Simulation summary

[PBEsol+SOC] LaCePt2In6 (No. 38) (remark: doubtful: the cell and its end members may not have kept one structure): ΔE_mix vs. I4mm LaPtIn3 and I4mm CePtIn3 = 0.090 meV atom⁻¹